Compound; Symmetry; System; Theory; Surface energy [J/m2]
BaSrRe₂O₆(211); Fm-3m; -; r²SCAN; 1.4
Ti₃Mn₂Si₃(10-12); P6₃/mcm; -; r²SCAN; 2.1
YMn₃B₂(0001); P6/mmm; -; r²SCAN; 2.3
NaMoO₂(0001); R-3m; -; r²SCAN; 0.9
C14 Laves phase NbFe2; P63/mmc; (10-13) surface; r²SCAN; 2.7
TaRu₃B(211); Pm-3m; -; r²SCAN; 2.9
CuMn₃F₈(11-1); P1; -; r2SCAN+U; 0.4
LiMnF₃(11-26); R3c; -; r2SCAN+U; 0.7